Crystal; System; Theory; Remark; Result
solution-phase equilibrium H3SiO4⁻ + [Co(H3SiO4)(H2O)5]²⁺ ⇌ [Co(H3SiO4)2(H2O)4]⁺ + H2O (solvent: water); ligand, in any protonation state: silicate; ωB97M-V/C-PCM//B3LYP-D4 with no outer waters; the same calculation in ωB97M-V/SMD missed its lab check; log10 of the binding constant at 25 °C 24.5
[Rh(H2O)6]³⁺ + C3H3N2⁻ ⇌ [Rh(C3H4N2)(OH)(H2O)4]²⁺ + H2O in water; ligand, in any protonation state: pyrazole; LC-ωPBE-D3(BJ)/SMD//B3LYP-D4 with no outer waters; "the same calculation in ωB97M-V/SMD missed its lab check; the method's mean absolute error on like measurements is 10.4 log units"; log10 of the binding constant at 25 °C 37.0
the aqueous equilibrium [Y(C2H3O2)(H2O)6]²⁺ + C2H3O2⁻ ⇌ [Y(C2H3O2)2(H2O)5]⁺ + H2O; ligand, in any protonation state: acetate; LC-ωPBE-D3(BJ)/SMD//B3LYP-D4 with no outer waters; "the same calculation in ωB97M-V/SMD missed its lab check; the method's mean absolute error on like measurements is 10.4 log units"; log10 of the binding constant at 25 °C 7.2
binding of C3H3N2⁻ to [Ag(C3H4N2)(OH)] in water to give [Ag(C3H3N2)2]⁻ and H2O; ligand, in any protonation state: imidazole; ωB97M-V/SMD//B3LYP-D4 with no outer waters; "this method missed its lab check; the method's mean absolute error on like measurements is 9.3 log units"; "log10 of the binding constant at 25 °C 8.5; standard Gibbs energy of reaction at 25 °C -48.6 kJ/mol"